- CuMn2InS4 (I-42m): GGA-PBEsol (remark: doubtful) electron effective mass 0.99 m₀
- K3WO4F (P-43m): r²SCAN electron effective mass 0.63 m₀
- C11H17NO3 (P1), uniaxial strain ε = -0.75% along [001]: HSE06+D3(BJ) (remark: doubtful) electron effective mass 4.26 m₀
- C4H9NO4Se (Pc), under biaxial strain of +1.6% in the (001) plane: HSE06+D3(BJ) (remark: doubtful: the cell may not be fully relaxed) electron effective mass 2.17 m₀
- Ga6AlPSb6 (Imm2): GGA-PBEsol (remark: doubtful: the gap is so narrow that the bands may be inverted) electron effective mass 0.03 m₀
- Na5H4F (R-3m), (0001) plane strained biaxially by +1%, remaining dimensions unchanged: mBJ electron effective mass 0.66 m₀
- Ca3Bi2 (calcium bismuthide) (R-3c): r²SCAN electron effective mass 0.16 m₀
- C3BrN (P21/m), pressure: 3 GPa: GLLB-SC electron effective mass 0.95 m₀